First-principles data

crystalline titanium nitride/amorphous alumina stack, with 4.5 interfacial O atoms per nm²
functional: r2SCAN with HSE06 band edges
remark: a learned potential made the glass; doubtful
p-type barrier height: 2.882 eV

amorphous Si0.9Zn0.1O1.9 on top of gallium nitride
functional: r2SCAN with hybrid band edges
remark: a learned potential made the glass
valence-band offset (GaN minus Si0.9Zn0.1O1.9): 2.558 eV

hexagonal titanium(10-10) covered by tetragonal magnesium fluoride (100)
functional: r2SCAN+rVV10
remark: an idealized interface; this method failed its lab check
inverse interfacial capacitance density at fixed ionic positions: 0.1 m²/F
extra SiO₂-equivalent thickness with electronic screening only: 0.0 angstrom

TiOs/aluminum nitride (0001)
functional: DFT (r2SCAN)
interfacial energy: 3.23 J/m^2

HfSn/silicon(111)
functional: DFT (r2SCAN)
interfacial energy: 0.44 J/m^2

hexagonal SrCuAs(0001)/hexagonal tungsten diselenide (0001) heterointerface
functional: r2SCAN+rVV10 with HSE06 band edges
valence-band offset (SrCuAs minus WSe2): 1.39 eV
conduction-band offset (SrCuAs minus WSe2): 0.50 eV

V2Ga5/gallium arsenide (110)
functional: r2SCAN with HSE06 band edges
remark: this method failed its lab check
n-type barrier height: 0.66 eV
p-type barrier height: 0.57 eV

P42/nmc ZrO2(001) on monolayer MoTe2
functional: r2SCAN+rVV10
remark: an idealized interface; this method failed its lab check
inverse areal capacitance of the interface with ions free to relax: 10.3 m²/F
extra SiO₂-equivalent thickness with electronic and lattice screening: 3.6 angstrom

P4132 Mo3Al2C(110) on Fd-3m Lu2Ti2O7(110)
functional: r2SCAN+rVV10
remark: this method failed a lab check: work of separation
work of separation: 1.70 J/m^2

TiPt8/6H-SiC(0001)
functional: DFT (r2SCAN)
interfacial energy: 0.48 J/m^2

Ir(111) on TiSi(210) (FeB structure)
functional: r2SCAN+rVV10
remark: this method failed its lab check
work of separation: 4.72 J/m^2
work of adhesion (capped at twice the metal surface energy): 4.72 J/m^2
wetting angle θ: 51 °

cubic V3Sn(100) covered by cubic niobium monoxide (100)
functional: r2SCAN+rVV10
work of separation: 4.21 J/m^2
minimum atom–atom distance between film and substrate: 1.98 angstrom
work function difference (NbO minus V3Sn): -0.46 eV